HSE predicts that an O vacancy in a stack of monoclinic HfO2(010) sandwiched between Mo(110) electrodes, with an excess of 5.6 O per nm² (interface 2, m-HfO2 side, 7.3 Å from the electrode's surface plane, site bonded to 3 Hf, 9.4×10¹³ /cm²) (remark: one site in one model; not checked against measurements) has an E_f(E_F,electrode) relative to molecular O2 of 6.55 eV, an O scavenging energy with the electrode interior taking up this site's O interstitially (negative = energy gain) of 6.04 eV and a relocation energy of oxygen from this site to the nearest interface (negative if favorable) of 2.79 eV.